Calculated properties

compound  system  method  remark  result
clean α-Al$_{2}$O$_{3}$(0001)  O atom (bonded to H and C) of intact adsorbed EtCOOH, coverage 0.73 per nm²  HSE06 ΔSCF on r2SCAN+rVV10 geometries  at best metastable, as a reacted form is lower; less sure, as electrons probably drifted into a level that the hole pulls down  binding energy E$_{b}$ of the oxygen 1s level with respect to the vacuum level of the surface without adsorbates (calibrated to one measured line) 541.11 eV; O 1s chemical shift referenced to the substrate's own O 1s line 5.88 eV
hydroxylated α-cristobalite SiO$_{2}$(101) (single silanols, 4.9 OH/nm²)  O atom (in Cl2HHfO; bonded to H and Hf; accepting an H bond from O) of the adsorbed product of the step O-HfCl3* + H2O → O-HfCl2(OH)* + HCl (earlier: HfCl4 binds at O-H and loses Cl as HCl), coverage 0.61 per nm²  r2SCAN ΔSCF on r2SCAN+rVV10 geometries  its lab check passed, but had no case like this; the product may have lower forms  binding energy E$_{b}$ of the oxygen 1s level with respect to the vacuum level of the surface without adsorbates (calibrated to one measured line) 538.05 eV; O 1s chemical shift referenced to the substrate's own O 1s line 0.08 eV; initial-state O 1s chemical shift referenced to the substrate signal 0.14 eV; ΔBE_final(O 1s) vs. substrate peak -0.06 eV
pristine monoclinic HfO$_{2}$($\bar{1}$11)  surface O atom (bonded to 2 Hf, and to Si of the adsorbate; 0.1 Å above the adsorbate-free surface's top heavy atom) beside reacted SiH3(NiPr2) (split into C6H16NSi (on O) and H (on Hf)), coverage 0.76 per nm²  HSE06 ΔSCF on r2SCAN+rVV10 geometries  its lab check passed, but had no case like this; other products may be lower  binding energy E$_{b}$ of the oxygen 1s level with respect to the vacuum level of the surface without adsorbates (calibrated to one measured line) 536.50 eV; O 1s chemical shift referenced to the substrate's own O 1s line 1.01 eV
Ru(0001)-p(2×2)-O (θ = 1/4, hcp sites)  surface O atom (bonded to Ru, and to C of the adsorbate; 0.8 Å above the adsorbate-free surface's top heavy atom) beside reacted PhSH (split into C6H5S (on O and Ru) and H (on Ru)), coverage 0.99 per nm²  r2SCAN ΔSCF on r2SCAN+rVV10 geometries  its lab check passed, but had no case like this; other products may be lower  O 1s core-level binding energy (CLBE, Fermi-level reference, aligned to one measured peak) 529.67 eV
ZrO$_{2}$($\bar{1}$11) (monoclinic, hydroxylated, bridging OH at 4.5 nm⁻²)  surface O atom (bonded to H and Zr, and to Ru of the adsorbate; 0.4 Å above the adsorbate-free surface's top heavy atom) beside intact adsorbed RuO4, coverage 0.75 per nm²  r2SCAN ΔSCF on r2SCAN+rVV10 geometries  its lab check passed, but had no case like this; a bond of the surface opens  binding energy E$_{b}$ of the oxygen 1s level with respect to the vacuum level of the surface without adsorbates (calibrated to one measured line) 536.12 eV; O 1s chemical shift referenced to the substrate's own O 1s line 1.46 eV; initial-state O 1s chemical shift referenced to the substrate signal 0.53 eV; ΔBE_final(O 1s) vs. substrate peak 0.93 eV
monoclinic HfO2(010) between TiN(001) electrodes with 3.7 more O per nm²  added O atom (bonded to 2 Hf at 2.03 to 2.17 Å and 2 Ti at 2.07 to 2.51 Å; 2.0 Å into the monoclinic HfO2(010) from the electrode's outer plane) at interstitial O (2.0 Å into the monoclinic HfO2(010) from the electrode's outer plane) in a stack  PBEsol ΔSCF on r2SCAN geometries  atoms' shifts narrowly missed their lab check; one small model of the interface; includes a wider rearrangement of the stack; the oxide's binding energies are probably too high  O 1s core-electron binding energy (CEBE) from the Fermi level, with one-line calibration to experiment 530.28 eV
monoclinic ZrO2(010) between TiN(001) electrodes with 5.5 more O per nm²  O atom (bonded to 4 Zr at 2.13 to 2.34 Å; 4.5 Å into the monoclinic ZrO2(010) from the electrode's outer plane) in a stack  LAK ΔSCF on r2SCAN geometries  atoms' shifts narrowly missed their lab check; one small model of the interface; the oxide's binding energies are probably too high  O 1s core-electron binding energy (CEBE) from the Fermi level, with one-line calibration to experiment 530.78 eV
(111) facet of Y$_{2}$O$_{3}$ in the bixbyite structure, hydroxylated to 3.1 bridging OH per nm²  surface O atom (bonded to 3 Y; 0.6 Å below the surface's top heavy atom; one of 9 alike)  HSE06 ΔSCF on r2SCAN+rVV10 geometries  its lab check passed, but had no case like this  O 1s core-electron binding energy (CEBE) relative to vacuum after calibration to a single measured line 532.45 eV; O 1s chemical shift referenced to the substrate's own O 1s line -0.35 eV